With PBEsol on HSE06 geometries, we obtain for the Si_Al–Zr_Al pair in AlN (charge 0, spin 1, about C1 symmetry, nucleus: Al with 4 N at 1.83 to 1.90 Å, 3.21 Å from the atom with the most spin) (remark: the isotropic part lacks core polarization) a ²⁷Al Fermi contact coupling A_iso of 15.4 MHz and a ²⁷Al dipolar hyperfine coupling b (A_∥ = a_iso + 2b) of 0.67 MHz. Calculations on the La_Al–La_Al pair in α-Al2O3 (R-3c) (charge +1, spin 1/2, about C1 symmetry, nucleus: Al with 6 O at 1.85 to 1.99 Å, 1.87 Å from the atom with the most spin) with PBEsol on HSE06 geometries (remark: the isotropic part lacks core polarization) yield a ²⁷Al Fermi contact coupling A_iso of -8.53 MHz and a ²⁷Al dipolar hyperfine coupling b (A_∥ = a_iso + 2b) of 0.55 MHz.